Simulation summary

Calculations on Ba₂ZrPbO₆ in P4/mmm (-1.5% [001] uniaxial strain) with PW91 yield a strain energy per atom of 2.488 meV/atom and a tension-positive uniaxial stress of -3.326 GPa.